DFT results

With HSE06, we obtain for an O vacancy near the interface of amorphous HfO2 on amorphous In2O3 (0.3 Å into the amorphous In2O3 from interface 2, at a site bonded to 2 Hf + 2 In) (remark: one site in one model; one charge is only metastable; the defect moves or rebonds away from this site; not converged with the cell's size; a lower structure may be missing; this method missed its lab check) a transition level above valence band of amorphous In2O3 (+2/0) of 3.45 eV, a transition level below conduction band of amorphous In2O3 (+2/0) of -1.41 eV, a transition level above valence band of amorphous HfO2 (+2/0) of 3.45 eV and a transition level below conduction band of amorphous HfO2 (+2/0) of 2.10 eV.